crystal, space group, case, theory, result
PdPtSe₂, P4₂/m, -, DFT (r2SCAN), ρ 9.52 g/cc; E_hull (compound itself excluded from the hull) 6 meV per atom; E_coh 4.10 eV atom⁻¹
LiNi2OsO6, Pmn21, -, "a learned potential, which relaxed it where DFT didn't", volume after relaxation with a machine-learning potential only 9.99 Å^3/atom; formation energy from geometry optimization with a machine learning interatomic potential alone -1.235 eV atom⁻¹; energy above the convex hull after relaxation with a machine-learned potential alone 49 meV per atom
Fe₂CuBe₃, P6₃/mmc, -, DFT (PBE), ρ 5.92 g/cc; E_hull (compound itself excluded from the hull) 73 meV per atom; E_coh 4.22 eV atom⁻¹; Fermi-level density of states 0.35 per eV per atom
Na3Cd2IrO6, C2/m, -, hybrid DFT (HSE06), computed smallest direct gap 1.30 eV
Sc₄Rh₇Ge₆, Im3̄m, -, DFT (PBE), magnetization M 0.00 Bohr magnetons per atom
Mg₂FeO₃, C2/m, -, PBE0, Eg (PBE0) 2.81 eV
LiNiO₂, Pna2₁, -, r2SCAN+U, "site magnetic moment (max.) 1.85 μ_B; saturation magnetization 0.00 T; lowest energy among non-FM spin configurations, referenced to FM -101 meV per magnetic atom"
Cs₄CoH₆, Im3̄m, -, r2SCAN+rVV10, V/N 27.2 Å^3/atom
Ni₃IrGe₃Sb, Pm, -, DFT (r2SCAN), shear modulus 58 GPa; modulus of elasticity in tension 153 GPa
TiSi5O12, I-4, temperature: 1200, "PET-MAD, by classical dynamics at 300 K", linear thermal expansion coefficient at room temperature from molecular dynamics with a universal interatomic potential -8.6 ×10⁻⁶ K⁻¹
RaNbO3, P63/mmc, -, DFT (r2SCAN), E_f -2.98 eV atom⁻¹
Ba₃Lu₂W₂O₁₂, P4̄m2, -, DFT (r2SCAN), E_f -3.15 eV atom⁻¹
K₂PdI₃Cl, Amm2, -, r2SCAN+rVV10, computed electronic band gap 0.88 eV
FePSe, P2₁/c, -, r2SCAN+rVV10, E_f -0.42 eV atom⁻¹
LuNiP, P6₃/mmc, -, DFT (r2SCAN), ρ 9.23 g/cc; E_hull (compound itself excluded from the hull) -73 meV per atom; E_coh 5.41 eV atom⁻¹; Fermi-level density of states 0.38 per eV per atom
Cu₂Fe₂S₃, Cmcm, -, r2SCAN+rVV10, site magnetic moment (max.) 2.88 μ_B; saturation magnetization 0.00 T